formula, symmetry, theory, result
CuAl2Se3S, P1, DFT-r2SCAN, net spin moment 0.1 μB per atom
Y4MgIr, F-43m, DFT-r2SCAN, average QTAIM atomic volume of Y 22.9 Å3; average QTAIM atomic volume of Mg 30.4 Å3; average QTAIM atomic volume of Ir 38.8 Å3
triclinic hilgardite (Ca2B5O9Cl·H2O), P1, DFT-r2SCAN, average QTAIM charge of Ca 1.67 e; average QTAIM charge of H 0.62 e; average QTAIM charge of B 2.43 e; average QTAIM charge of O -1.60 e; average QTAIM charge of Cl -0.79 e
AgRhF6, Fm-3m, DFT-r2SCAN, V/N 18 A^3/atom